Relaxed structures from a DFT study of B substituting for Si at the coincidence interface of C54 TiSi2(001) with N-terminated wurtzite AlN(000-1)

They can include metastable forms and reference structures, such as a clean host or a free molecule. Learned potentials proposed many of the starting structures, and made any amorphous part.

A periodic cell (Al36BN36Si53Ti27), relaxed in r2SCAN with the first 30 atoms held:
153
Lattice="9.5153 0 0 4.7153 8.2648 0 1.3035 1.5472 25.1302" pbc="T T T"
N 5.257 5.02 20.749
N 11.582 5.033 20.733
N 3.676 2.253 20.753
N 8.428 5.037 20.828
N 9.986 7.765 20.846
N 6.824 7.767 20.883
N 6.841 2.275 20.965
N 10.032 2.282 20.958
N 13.161 7.754 20.977
Al 5.184 3.232 21.401
Al 11.701 3.245 21.384
Al 13.188 5.826 21.388
Al 6.824 5.908 21.403
Al 10.04 5.924 21.361
Al 8.422 8.72 21.412
Al 8.44 3.239 21.493
Al 11.546 8.679 21.51
Al 14.779 8.69 21.547
Si 3.765 4.089 23.588
Si 6.241 5.48 23.874
Si 10.752 5.456 23.879
Si 8.463 9.466 23.87
Ti 6.246 2.646 23.952
Ti 10.914 2.659 24.007
Si 8.569 3.918 23.984
Ti 8.534 6.824 24.014
Ti 13.298 6.858 23.999
Si 6.066 8.249 24.015
Si 11.073 8.272 23.987
Si 13.356 9.537 24.123
Ti 10.868 3.227 0.848
Si 3.671 1.838 0.912
Ti 8.451 7.361 0.949
Si 1.422 0.496 0.952
Si 6.13 0.487 0.999
Si 8.47 1.834 1.004
Ti 6.105 3.237 0.954
Si 3.764 4.622 0.953
Si 8.524 4.63 0.962
Si 6.035 5.973 0.99
Si 10.813 5.966 1.004
Ti 13.225 7.355 1.094
Si 3.808 0.526 3.09
Si 8.556 0.516 3.143
Si 1.347 1.865 3.078
Si 6.084 1.853 3.117
Ti 3.761 3.224 3.112
Ti 8.504 3.248 3.118
Si 6.162 4.636 3.115
Si 10.934 4.597 3.088
Si 8.455 5.984 3.121
Ti 6.114 7.382 3.115
Ti 10.87 7.368 3.136
Si 3.712 5.937 3.156
Ti 2.59 1.208 5.242
Ti 7.349 1.228 5.228
Si 9.767 2.583 5.231
Si 7.307 3.954 5.247
Ti 9.728 5.336 5.24
Si 4.926 8.08 5.248
Si 5.003 2.583 5.297
Si 2.551 3.914 5.271
Ti 4.958 5.316 5.265
Si 12.109 6.734 5.251
Si 7.375 6.754 5.252
Si 9.67 8.123 5.287
Si 9.672 6.727 7.334
Si 12.205 8.156 7.288
Ti 9.784 1.195 7.4
Si 2.687 2.613 7.424
Si 7.345 2.619 7.378
Si 4.907 3.917 7.426
Si 9.727 3.945 7.366
Ti 7.345 5.357 7.397
Ti 12.154 5.355 7.39
Si 5.027 6.755 7.363
Si 7.331 8.105 7.439
Ti 5.031 1.187 7.555
B 10.93 7.707 8.782
Si 8.319 1.771 9.413
Ti 10.774 3.096 9.542
Si 8.637 4.675 9.473
Si 10.964 5.845 9.534
Si 6.126 6.15 9.526
Ti 13.275 7.367 9.495
Ti 6.233 3.487 9.59
Ti 8.594 7.363 9.595
Si 6.14 8.654 9.63
Si 3.874 4.696 9.66
Si 3.709 2.034 9.835
Ti 11.497 8.561 11.176
Si 9.48 0.77 11.525
Ti 8.421 3.195 11.514
Si 7.264 5.521 11.545
Ti 9.816 5.677 11.635
Si 5.399 2.541 11.699
Si 12.511 5.921 11.678
Si 8.893 8.706 11.684
Si 11.425 3.68 11.793
N 6.742 5.884 13.337
N 5.19 8.673 13.322
N 5.226 3.072 13.439
N 3.61 5.904 13.43
N 8.379 8.658 13.425
N 2.078 3.158 13.514
N 11.561 8.603 13.485
N 8.388 3.114 13.583
N 9.913 5.909 13.674
Al 5.194 4.957 13.925
Al 6.759 7.722 13.889
Al 6.859 2.135 14.038
Al 3.636 2.209 14.036
Al 9.971 2.212 14.018
Al 8.341 4.948 14.027
Al 13.133 7.748 13.982
Al 11.52 5.024 14.078
Al 10.006 7.733 14.053
N 5.216 4.972 15.85
N 6.782 7.742 15.829
N 3.647 2.224 15.919
N 6.819 2.209 15.94
N 10.005 2.213 15.92
N 8.351 4.975 15.942
N 13.162 7.745 15.9
N 11.575 4.987 15.959
N 9.965 7.767 15.952
Al 9.95 5.915 16.441
Al 5.25 3.142 16.464
Al 8.401 3.139 16.481
Al 11.573 3.144 16.483
Al 6.791 5.916 16.451
Al 13.167 5.919 16.463
Al 8.366 8.649 16.471
Al 5.216 8.656 16.496
Al 11.567 8.657 16.505
N 9.978 5.929 18.347
N 5.263 3.161 18.36
N 8.423 3.153 18.412
N 11.579 3.156 18.371
N 6.815 5.94 18.351
N 13.175 5.941 18.357
N 8.377 8.663 18.366
N 11.582 8.676 18.428
N 14.735 8.677 18.418
Al 3.666 2.241 18.889
Al 5.243 5.007 18.889
Al 8.407 5.011 18.916
Al 11.574 5.013 18.861
Al 9.976 7.753 18.933
Al 6.84 2.25 18.993
Al 10.014 2.25 19.002
Al 6.807 7.756 18.975
Al 13.161 7.752 19.012

A periodic cell (Al36BN36Si53Ti27), relaxed in r2SCAN with the first 30 atoms held:
153
Lattice="9.5153 0 0 4.7153 8.2648 0 1.3035 1.5472 25.1302" pbc="T T T"
N 5.257 5.02 20.749
N 11.582 5.033 20.733
N 3.676 2.253 20.753
N 8.428 5.037 20.828
N 9.986 7.765 20.846
N 6.824 7.767 20.883
N 6.841 2.275 20.965
N 10.032 2.282 20.958
N 13.161 7.754 20.977
Al 5.184 3.232 21.401
Al 11.701 3.245 21.384
Al 13.188 5.826 21.388
Al 6.824 5.908 21.403
Al 10.04 5.924 21.361
Al 8.422 8.72 21.412
Al 8.44 3.239 21.493
Al 11.546 8.679 21.51
Al 14.779 8.69 21.547
Si 3.765 4.089 23.588
Si 6.241 5.48 23.874
Si 10.752 5.456 23.879
Si 8.463 9.466 23.87
Ti 6.246 2.646 23.952
Ti 10.914 2.659 24.007
Si 8.569 3.918 23.984
Ti 8.534 6.824 24.014
Ti 13.298 6.858 23.999
Si 6.066 8.249 24.015
Si 11.073 8.272 23.987
Si 13.356 9.537 24.123
Ti 10.847 3.196 0.836
Si 1.402 0.464 0.948
Si 3.65 1.807 0.885
Ti 6.081 3.207 0.941
Si 3.743 4.597 0.934
Ti 8.431 7.33 0.935
Si 6.105 0.457 0.991
Si 8.448 1.803 0.997
Si 8.502 4.599 0.956
Si 6.018 5.948 0.979
Si 10.796 5.938 0.988
Ti 13.205 7.329 1.083
Si 3.771 0.486 3.063
Si 8.518 0.481 3.138
Si 1.303 1.825 3.062
Si 6.063 1.818 3.086
Ti 3.72 3.191 3.064
Ti 8.469 3.215 3.104
Si 6.128 4.598 3.094
Si 10.888 4.559 3.059
Si 3.663 5.904 3.126
Si 8.42 5.956 3.096
Ti 6.067 7.343 3.106
Ti 10.837 7.328 3.115
Ti 2.546 1.132 5.209
Ti 7.29 1.162 5.215
Si 9.7 2.521 5.22
Si 4.937 2.568 5.205
Si 2.514 3.869 5.202
Si 7.262 3.897 5.226
Ti 4.908 5.297 5.222
Ti 9.665 5.265 5.195
Si 7.312 6.675 5.241
Si 12.06 6.666 5.229
Si 9.606 8.025 5.218
Si 4.855 8.019 5.253
Ti 4.854 1.206 7.317
Si 2.48 2.501 7.286
Si 5.004 3.929 7.291
Si 9.674 3.915 7.345
Ti 12.115 5.234 7.324
Si 9.66 6.662 7.318
Si 12.027 8.037 7.33
Ti 9.699 1.136 7.404
Si 7.31 2.51 7.358
Ti 7.287 5.282 7.391
Si 4.921 6.686 7.407
Si 7.25 8.004 7.417
B 3.7 3.316 8.651
Si 10.888 5.935 9.326
Si 10.762 8.794 9.295
Si 8.391 1.81 9.472
Ti 10.848 3.11 9.463
Ti 6.21 3.343 9.518
Si 8.6 4.609 9.465
Si 6.098 6.099 9.561
Ti 8.509 7.283 9.579
Ti 13.176 7.385 9.559
Si 6.093 8.569 9.634
Si 3.768 3.868 10.551
Ti 11.747 8.886 11.502
Si 9.601 0.812 11.592
Ti 8.495 3.21 11.576
Si 7.303 5.542 11.566
Ti 9.86 5.753 11.554
Si 12.582 5.889 11.697
Si 8.896 8.732 11.659
Si 5.363 2.581 11.799
Si 11.272 3.67 11.851
N 6.777 5.908 13.359
N 5.255 8.688 13.384
N 5.247 3.125 13.527
N 3.631 5.918 13.463
N 8.412 8.679 13.459
N 2.071 3.185 13.551
N 8.424 3.155 13.637
N 11.609 8.665 13.588
N 9.957 5.963 13.656
Al 6.815 7.741 13.93
Al 5.224 4.996 13.972
Al 8.397 4.996 14.032
Al 13.186 7.765 14.026
Al 3.644 2.234 14.058
Al 6.881 2.213 14.104
Al 9.99 2.23 14.074
Al 11.536 5.059 14.102
Al 10.022 7.772 14.072
N 3.659 2.247 15.943
N 5.239 5.003 15.887
N 6.809 7.758 15.864
N 13.19 7.761 15.932
N 6.841 2.244 15.989
N 10.021 2.229 15.962
N 8.383 5.007 15.955
N 11.591 5.01 15.982
N 9.99 7.791 15.975
Al 5.261 3.167 16.485
Al 8.424 3.171 16.506
Al 11.588 3.165 16.503
Al 3.67 5.938 16.488
Al 6.819 5.935 16.474
Al 9.972 5.943 16.463
Al 5.242 8.67 16.524
Al 8.388 8.669 16.488
Al 11.589 8.68 16.518
N 5.27 3.174 18.376
N 8.436 3.17 18.429
N 11.59 3.17 18.386
N 6.829 5.95 18.368
N 9.99 5.943 18.363
N 13.184 5.953 18.375
N 8.389 8.675 18.38
N 11.595 8.688 18.44
N 14.747 8.687 18.438
Al 3.674 2.252 18.895
Al 5.253 5.017 18.895
Al 8.418 5.023 18.926
Al 11.583 5.024 18.867
Al 9.988 7.766 18.938
Al 6.849 2.262 18.997
Al 10.024 2.261 19.009
Al 6.819 7.766 18.982
Al 13.171 7.763 19.021

A periodic cell (Al36BN36Si53Ti27), relaxed in r2SCAN with the first 30 atoms held:
153
Lattice="9.5153 0 0 4.7153 8.2648 0 1.3035 1.5472 25.1302" pbc="T T T"
N 5.257 5.02 20.749
N 11.582 5.033 20.733
N 3.676 2.253 20.753
N 8.428 5.037 20.828
N 9.986 7.765 20.846
N 6.824 7.767 20.883
N 6.841 2.275 20.965
N 10.032 2.282 20.958
N 13.161 7.754 20.977
Al 5.184 3.232 21.401
Al 11.701 3.245 21.384
Al 13.188 5.826 21.388
Al 6.824 5.908 21.403
Al 10.04 5.924 21.361
Al 8.422 8.72 21.412
Al 8.44 3.239 21.493
Al 11.546 8.679 21.51
Al 14.779 8.69 21.547
Si 3.765 4.089 23.588
Si 6.241 5.48 23.874
Si 10.752 5.456 23.879
Si 8.463 9.466 23.87
Ti 6.246 2.646 23.952
Ti 10.914 2.659 24.007
Si 8.569 3.918 23.984
Ti 8.534 6.824 24.014
Ti 13.298 6.858 23.999
Si 6.066 8.249 24.015
Si 11.073 8.272 23.987
Si 13.356 9.537 24.123
Ti 10.831 3.172 0.845
Si 3.634 1.782 0.906
Ti 8.414 7.306 0.945
Si 1.388 0.442 0.954
Si 6.094 0.433 1.006
Si 8.431 1.774 1.004
Ti 6.066 3.175 0.958
Si 3.727 4.565 0.955
Si 8.485 4.571 0.962
Si 6 5.914 0.987
Si 10.78 5.914 0.996
Ti 13.188 7.299 1.1
Si 3.741 0.458 3.083
Si 1.278 1.796 3.068
Si 6.027 1.784 3.125
Ti 3.698 3.159 3.111
Ti 8.439 3.186 3.117
Si 10.867 4.53 3.077
Si 6.095 4.563 3.118
Si 8.388 5.92 3.103
Ti 6.038 7.313 3.113
Ti 10.808 7.296 3.138
Si 8.487 0.455 3.159
Si 3.648 5.872 3.163
Ti 2.496 1.11 5.227
Si 9.668 2.479 5.223
Si 7.216 3.843 5.249
Ti 9.628 5.216 5.212
Si 7.269 6.636 5.238
Ti 7.254 1.105 5.262
Si 4.901 2.492 5.299
Si 2.454 3.829 5.255
Ti 4.875 5.213 5.27
Si 12.01 6.606 5.28
Si 4.819 7.959 5.254
Si 9.579 8.003 5.255
Si 9.444 6.609 7.267
Si 12.145 7.987 7.336
Ti 9.667 1.102 7.378
Si 2.581 2.52 7.386
Si 7.257 2.492 7.396
Si 4.826 3.799 7.448
Si 9.624 3.823 7.351
Ti 7.211 5.25 7.393
Si 4.889 6.625 7.407
Si 7.161 7.993 7.373
Ti 4.89 1.061 7.456
Ti 12.021 5.228 7.473
Si 10.776 7.151 9.14
Si 8.294 1.72 9.433
Si 8.625 4.663 9.417
Si 3.585 1.726 9.593
Ti 10.759 3.086 9.56
Ti 6.218 3.44 9.586
B 11.558 5.295 9.643
Si 6.031 6.048 9.572
Ti 13.216 7.242 9.643
Ti 8.318 7.335 9.557
Si 6.014 8.597 9.571
Si 3.818 4.25 10.116
Ti 10.036 5.888 11.363
Ti 11.61 8.8 11.356
Si 9.536 0.809 11.548
Ti 8.491 3.22 11.502
Si 7.381 5.586 11.523
Si 5.289 2.665 11.72
Si 8.948 8.758 11.684
Si 11.508 3.79 11.793
Si 12.634 5.943 11.755
N 6.825 5.934 13.315
N 5.254 8.724 13.334
N 8.418 8.715 13.44
N 5.263 3.15 13.469
N 2.107 3.232 13.52
N 3.669 5.966 13.495
N 11.632 8.704 13.49
N 8.453 3.185 13.561
N 9.997 5.99 13.572
Al 5.266 5.024 13.945
Al 6.82 7.769 13.892
Al 6.907 2.239 14.044
Al 3.662 2.271 14.041
Al 10.024 2.271 14.02
Al 8.448 5.029 13.976
Al 10.054 7.79 14.019
Al 13.195 7.818 14.006
Al 11.555 5.092 14.088
N 6.819 7.78 15.833
N 3.679 2.269 15.925
N 6.859 2.266 15.941
N 10.039 2.255 15.921
N 5.264 5.021 15.864
N 8.41 5.03 15.913
N 10.01 7.812 15.934
N 13.197 7.796 15.913
N 11.604 5.036 15.968
Al 6.842 5.954 16.448
Al 5.282 3.187 16.467
Al 8.442 3.193 16.476
Al 11.603 3.188 16.483
Al 3.687 5.963 16.463
Al 9.989 5.966 16.451
Al 5.254 8.698 16.501
Al 8.404 8.687 16.461
Al 11.6 8.706 16.503
N 5.282 3.184 18.363
N 8.445 3.182 18.408
N 11.599 3.181 18.372
N 6.841 5.96 18.351
N 9.998 5.957 18.352
N 13.196 5.966 18.359
N 8.399 8.685 18.361
N 11.601 8.703 18.427
N 14.757 8.702 18.421
Al 3.683 2.261 18.887
Al 5.263 5.029 18.887
Al 8.427 5.033 18.92
Al 11.594 5.036 18.86
Al 9.995 7.778 18.935
Al 6.858 2.274 18.991
Al 10.032 2.273 19
Al 6.828 7.776 18.973
Al 13.179 7.774 19.011

A periodic cell (Al36BN36Si53Ti27), relaxed in r2SCAN with the first 30 atoms held:
153
Lattice="9.5153 0 0 4.7153 8.2648 0 1.3035 1.5472 25.1302" pbc="T T T"
N 5.257 5.02 20.749
N 11.582 5.033 20.733
N 3.676 2.253 20.753
N 8.428 5.037 20.828
N 9.986 7.765 20.846
N 6.824 7.767 20.883
N 6.841 2.275 20.965
N 10.032 2.282 20.958
N 13.161 7.754 20.977
Al 5.184 3.232 21.401
Al 11.701 3.245 21.384
Al 13.188 5.826 21.388
Al 6.824 5.908 21.403
Al 10.04 5.924 21.361
Al 8.422 8.72 21.412
Al 8.44 3.239 21.493
Al 11.546 8.679 21.51
Al 14.779 8.69 21.547
Si 3.765 4.089 23.588
Si 6.241 5.48 23.874
Si 10.752 5.456 23.879
Si 8.463 9.466 23.87
Ti 6.246 2.646 23.952
Ti 10.914 2.659 24.007
Si 8.569 3.918 23.984
Ti 8.534 6.824 24.014
Ti 13.298 6.858 23.999
Si 6.066 8.249 24.015
Si 11.073 8.272 23.987
Si 13.356 9.537 24.123
Ti 10.82 3.163 0.847
Si 3.624 1.773 0.895
Ti 8.404 7.295 0.943
Si 1.377 0.433 0.959
Si 6.083 0.422 1.003
Si 8.423 1.767 1.006
Ti 6.053 3.17 0.957
Si 3.714 4.561 0.95
Si 8.472 4.561 0.966
Si 5.991 5.908 0.986
Si 10.769 5.903 0.993
Ti 13.178 7.293 1.096
Si 3.709 0.445 3.084
Si 1.246 1.786 3.075
Si 6.003 1.774 3.115
Ti 3.667 3.149 3.089
Ti 8.409 3.175 3.122
Si 10.837 4.518 3.077
Si 6.064 4.555 3.123
Si 8.362 5.913 3.103
Ti 6.008 7.304 3.117
Ti 10.78 7.284 3.129
Si 8.458 0.44 3.162
Si 3.619 5.86 3.151
Ti 2.463 1.087 5.236
Si 9.634 2.464 5.243
Si 2.415 3.797 5.23
Ti 9.584 5.198 5.212
Si 7.227 6.608 5.245
Si 9.529 7.968 5.227
Ti 7.221 1.097 5.256
Si 4.872 2.494 5.258
Si 7.176 3.828 5.258
Ti 4.83 5.205 5.276
Si 11.986 6.592 5.252
Si 4.781 7.947 5.267
Si 9.554 6.59 7.318
Ti 4.775 1.079 7.385
Ti 9.585 1.074 7.405
Si 2.497 2.496 7.4
Si 7.173 2.469 7.418
Si 4.78 3.785 7.428
Si 9.558 3.83 7.367
Ti 7.17 5.235 7.399
Ti 12.019 5.173 7.376
Si 4.828 6.611 7.428
Si 7.127 7.942 7.381
Si 11.932 7.953 7.364
Si 10.771 5.861 9.32
Si 10.725 8.63 9.382
Si 8.281 1.754 9.487
Si 8.455 4.577 9.48
Ti 8.36 7.267 9.537
Ti 10.646 3.051 9.567
Si 5.967 5.993 9.597
Ti 13.091 7.321 9.595
Si 6.011 8.569 9.566
Si 3.507 1.764 9.657
Ti 6.05 3.21 9.66
Si 3.677 4.4 9.777
Ti 9.846 5.883 11.529
Ti 6.997 0.749 11.585
Si 9.596 0.852 11.553
Ti 8.351 3.178 11.596
Si 7.305 5.601 11.563
Si 9.146 8.891 11.646
Si 12.586 5.935 11.684
Si 11.385 3.795 11.754
B 5.722 2.531 12.081
N 5.295 8.736 13.343
N 5.305 3.14 13.39
N 3.676 5.94 13.421
N 6.819 5.955 13.351
N 8.461 8.765 13.387
N 2.131 3.253 13.47
N 8.489 3.205 13.642
N 9.987 6.008 13.64
N 11.675 8.661 13.636
Al 5.271 5.008 13.916
Al 6.868 7.804 13.882
Al 3.696 2.298 14.001
Al 10.058 2.28 14.032
Al 8.438 5.039 14.027
Al 13.253 7.782 14.018
Al 6.945 2.227 14.066
Al 11.569 5.096 14.077
Al 10.058 7.817 14.062
N 5.271 5.013 15.843
N 6.849 7.791 15.828
N 3.698 2.285 15.898
N 10.068 2.256 15.93
N 8.414 5.037 15.945
N 13.24 7.774 15.925
N 6.875 2.272 15.96
N 11.621 5.039 15.958
N 10.012 7.819 15.963
Al 6.845 5.962 16.446
Al 2.111 3.193 16.485
Al 5.297 3.188 16.469
Al 8.46 3.194 16.478
Al 3.705 5.952 16.472
Al 10 5.971 16.454
Al 5.282 8.698 16.505
Al 8.417 8.704 16.467
Al 11.624 8.701 16.488
N 5.289 3.186 18.364
N 8.456 3.183 18.412
N 11.611 3.185 18.372
N 6.842 5.965 18.35
N 10.008 5.958 18.355
N 13.204 5.962 18.364
N 8.405 8.694 18.365
N 11.614 8.701 18.423
N 14.768 8.704 18.424
Al 3.691 2.266 18.892
Al 5.27 5.029 18.891
Al 8.433 5.035 18.916
Al 11.6 5.037 18.864
Al 10.005 7.781 18.93
Al 6.868 2.272 18.986
Al 10.041 2.275 19
Al 6.835 7.78 18.975
Al 13.188 7.775 19.009

A periodic cell (Al36BN36Si53Ti27), relaxed in r2SCAN with the first 30 atoms held:
153
Lattice="9.5153 0 0 4.7153 8.2648 0 1.3035 1.5472 25.1302" pbc="T T T"
N 5.257 5.02 20.749
N 11.582 5.033 20.733
N 3.676 2.253 20.753
N 8.428 5.037 20.828
N 9.986 7.765 20.846
N 6.824 7.767 20.883
N 6.841 2.275 20.965
N 10.032 2.282 20.958
N 13.161 7.754 20.977
Al 5.184 3.232 21.401
Al 11.701 3.245 21.384
Al 13.188 5.826 21.388
Al 6.824 5.908 21.403
Al 10.04 5.924 21.361
Al 8.422 8.72 21.412
Al 8.44 3.239 21.493
Al 11.546 8.679 21.51
Al 14.779 8.69 21.547
Si 3.765 4.089 23.588
Si 6.241 5.48 23.874
Si 10.752 5.456 23.879
Si 8.463 9.466 23.87
Ti 6.246 2.646 23.952
Ti 10.914 2.659 24.007
Si 8.569 3.918 23.984
Ti 8.534 6.824 24.014
Ti 13.298 6.858 23.999
Si 6.066 8.249 24.015
Si 11.073 8.272 23.987
Si 13.356 9.537 24.123
Si 3.66 1.831 0.904
Ti 10.856 3.222 0.851
Si 3.75 4.621 0.948
Ti 8.441 7.357 0.947
Si 1.412 0.494 0.959
Si 6.118 0.483 0.999
Si 8.46 1.831 1.005
Ti 6.093 3.233 0.953
Si 8.511 4.625 0.966
Si 6.026 5.973 0.988
Si 10.802 5.961 1.001
Ti 13.214 7.354 1.092
Si 3.77 0.52 3.094
Si 8.522 0.512 3.149
Si 1.312 1.858 3.089
Si 6.061 1.851 3.107
Ti 3.724 3.226 3.093
Ti 8.474 3.246 3.123
Si 6.13 4.632 3.113
Si 10.897 4.595 3.091
Si 3.681 5.935 3.148
Si 8.427 5.987 3.119
Ti 6.076 7.377 3.119
Ti 10.839 7.363 3.131
Ti 7.312 1.224 5.235
Si 4.97 2.622 5.241
Ti 9.677 5.32 5.243
Si 12.072 6.711 5.239
Si 9.623 8.087 5.243
Ti 2.558 1.218 5.263
Si 9.728 2.592 5.257
Si 2.502 3.913 5.259
Si 7.267 3.955 5.254
Ti 4.92 5.326 5.262
Si 7.323 6.735 5.256
Si 4.88 8.079 5.255
Si 12.041 8.098 7.319
Ti 9.703 1.185 7.406
Ti 4.855 1.252 7.372
Si 7.325 2.605 7.376
Si 4.846 3.916 7.415
Si 9.723 3.945 7.432
Ti 7.297 5.349 7.409
Ti 12.11 5.347 7.386
Si 9.662 6.723 7.363
Si 4.959 6.75 7.371
Si 7.257 8.091 7.426
Si 2.581 2.649 7.464
Si 6.097 0.597 9.311
Si 10.879 6.081 9.386
Si 8.407 1.853 9.471
Si 8.594 4.668 9.498
Ti 13.261 7.46 9.497
Ti 6.208 3.408 9.561
Si 6.074 6.133 9.551
Ti 8.495 7.366 9.584
Si 6.129 8.687 9.609
Si 3.849 4.758 9.655
Ti 10.824 3.256 9.812
Si 3.694 2.096 9.925
Si 7.297 5.544 11.546
Ti 11.753 8.719 11.508
Si 9.608 0.823 11.583
Ti 8.419 3.18 11.591
Ti 9.88 5.681 11.583
Si 12.502 5.995 11.617
Si 9.058 8.661 11.682
Si 5.55 2.522 11.751
B 11.238 3.334 11.99
N 6.79 5.89 13.343
N 2.051 3.15 13.394
N 3.645 5.868 13.379
N 5.267 8.662 13.364
N 8.437 8.658 13.418
N 5.234 3.091 13.453
N 8.414 3.128 13.641
N 9.963 5.898 13.635
N 11.635 8.597 13.636
Al 5.229 4.959 13.917
Al 6.83 7.723 13.904
Al 3.648 2.211 13.999
Al 9.976 2.197 14.042
Al 8.389 4.962 14.028
Al 11.562 5.013 14.023
Al 13.21 7.708 14.007
Al 6.877 2.153 14.07
Al 10.048 7.717 14.068
N 5.245 4.974 15.847
N 6.82 7.738 15.84
N 3.652 2.229 15.89
N 10.03 2.209 15.931
N 8.384 4.983 15.945
N 11.603 4.971 15.92
N 13.21 7.722 15.919
N 6.836 2.218 15.965
N 9.987 7.753 15.962
Al 9.982 5.907 16.443
Al 2.077 3.143 16.488
Al 5.261 3.145 16.459
Al 8.421 3.145 16.483
Al 3.677 5.903 16.465
Al 6.819 5.914 16.455
Al 5.251 8.647 16.506
Al 8.392 8.65 16.467
Al 11.597 8.649 16.487
N 9.998 5.923 18.347
N 5.269 3.16 18.358
N 8.437 3.154 18.413
N 11.592 3.156 18.371
N 6.829 5.937 18.354
N 13.185 5.932 18.358
N 8.393 8.666 18.364
N 11.598 8.672 18.42
N 14.751 8.675 18.424
Al 3.677 2.24 18.893
Al 5.255 5.004 18.89
Al 8.42 5.009 18.917
Al 11.587 5.01 18.867
Al 9.992 7.753 18.928
Al 6.85 2.247 18.985
Al 10.024 2.249 19.003
Al 13.172 7.748 19.008
Al 6.822 7.755 18.976

A periodic cell (Al36BN36Si53Ti27), relaxed in r2SCAN with the first 30 atoms held:
153
Lattice="9.5153 0 0 4.7153 8.2648 0 1.3035 1.5472 25.1302" pbc="T T T"
N 5.257 5.02 20.749
N 11.582 5.033 20.733
N 3.676 2.253 20.753
N 8.428 5.037 20.828
N 9.986 7.765 20.846
N 6.824 7.767 20.883
N 6.841 2.275 20.965
N 10.032 2.282 20.958
N 13.161 7.754 20.977
Al 5.184 3.232 21.401
Al 11.701 3.245 21.384
Al 13.188 5.826 21.388
Al 6.824 5.908 21.403
Al 10.04 5.924 21.361
Al 8.422 8.72 21.412
Al 8.44 3.239 21.493
Al 11.546 8.679 21.51
Al 14.779 8.69 21.547
Si 3.765 4.089 23.588
Si 6.241 5.48 23.874
Si 10.752 5.456 23.879
Si 8.463 9.466 23.87
Ti 6.246 2.646 23.952
Ti 10.914 2.659 24.007
Si 8.569 3.918 23.984
Ti 8.534 6.824 24.014
Ti 13.298 6.858 23.999
Si 6.066 8.249 24.015
Si 11.073 8.272 23.987
Si 13.356 9.537 24.123
Ti 10.823 3.163 0.838
Si 3.626 1.774 0.881
Ti 6.056 3.173 0.941
Si 3.717 4.563 0.934
Ti 8.407 7.296 0.936
Si 1.379 0.434 0.952
Si 6.081 0.426 0.988
Si 8.426 1.768 0.997
Si 8.474 4.559 0.957
Si 5.998 5.913 0.978
Si 10.775 5.903 0.98
Ti 13.181 7.295 1.084
Si 8.478 0.441 3.142
Si 3.719 0.452 3.066
Si 1.259 1.786 3.07
Si 6.017 1.777 3.085
Ti 3.679 3.152 3.057
Ti 8.425 3.172 3.107
Si 10.838 4.52 3.054
Si 6.08 4.552 3.097
Si 3.631 5.864 3.124
Si 8.382 5.911 3.09
Ti 6.022 7.303 3.107
Ti 10.793 7.288 3.097
Ti 2.484 1.087 5.233
Ti 7.233 1.101 5.214
Si 4.885 2.516 5.207
Si 9.641 2.468 5.232
Si 2.438 3.82 5.173
Si 7.193 3.839 5.231
Ti 4.844 5.219 5.228
Ti 9.608 5.194 5.203
Si 7.245 6.595 5.233
Si 12.004 6.615 5.211
Si 9.543 7.939 5.179
Si 4.806 7.95 5.257
Ti 4.8 1.058 7.259
Si 4.76 3.792 7.342
Ti 12.018 5.205 7.298
Si 9.593 6.58 7.326
Si 11.953 7.963 7.316
Ti 9.609 1.073 7.383
Si 2.482 2.547 7.366
Si 7.196 2.462 7.354
Si 9.591 3.833 7.373
Ti 7.176 5.223 7.395
Si 4.826 6.587 7.419
Si 7.132 7.893 7.365
Si 3.468 1.577 9.345
Si 10.836 5.825 9.318
Si 10.722 8.72 9.285
Si 8.28 1.749 9.455
Ti 6.021 3.232 9.492
Si 8.481 4.54 9.464
Ti 10.671 2.993 9.595
Si 5.991 6.052 9.614
Ti 8.438 7.22 9.575
Ti 13.114 7.335 9.579
Si 6.013 8.533 9.579
B 3.722 2.7 10.928
Ti 9.866 5.619 11.533
Ti 11.682 8.887 11.508
Si 9.569 0.841 11.567
Ti 8.348 3.145 11.568
Si 7.295 5.575 11.577
Si 12.739 5.944 11.681
Si 8.945 8.897 11.657
Si 11.716 3.706 11.801
Si 5.497 2.705 11.867
N 6.817 5.955 13.371
N 5.279 8.741 13.366
N 8.44 8.738 13.442
N 3.679 5.981 13.481
N 5.299 3.185 13.576
N 8.464 3.182 13.623
N 2.13 3.254 13.561
N 10.003 5.963 13.587
N 11.627 8.675 13.608
Al 6.84 7.797 13.916
Al 10.049 2.287 14.044
Al 8.426 5.019 14.028
Al 5.264 5.052 14.001
Al 13.22 7.816 14.034
Al 6.925 2.225 14.114
Al 3.683 2.285 14.072
Al 11.588 5.098 14.109
Al 10.039 7.786 14.054
N 10.055 2.261 15.945
N 5.266 5.037 15.907
N 8.413 5.033 15.946
N 6.833 7.79 15.855
N 13.218 7.795 15.941
N 3.691 2.273 15.954
N 6.873 2.266 15.995
N 11.616 5.047 15.986
N 10.004 7.801 15.96
Al 2.1 3.194 16.501
Al 5.292 3.193 16.488
Al 8.457 3.192 16.503
Al 3.695 5.973 16.497
Al 6.847 5.968 16.474
Al 9.995 5.965 16.477
Al 5.268 8.705 16.52
Al 8.411 8.693 16.486
Al 11.608 8.698 16.513
N 5.287 3.188 18.379
N 8.453 3.185 18.426
N 11.605 3.186 18.384
N 6.846 5.966 18.368
N 10.003 5.957 18.368
N 13.198 5.97 18.381
N 8.405 8.688 18.378
N 11.604 8.7 18.437
N 14.763 8.706 18.436
Al 3.688 2.265 18.893
Al 5.267 5.031 18.895
Al 8.43 5.035 18.929
Al 11.598 5.038 18.87
Al 9.999 7.779 18.942
Al 6.863 2.273 18.995
Al 10.038 2.276 19.009
Al 6.832 7.78 18.982
Al 13.183 7.778 19.02
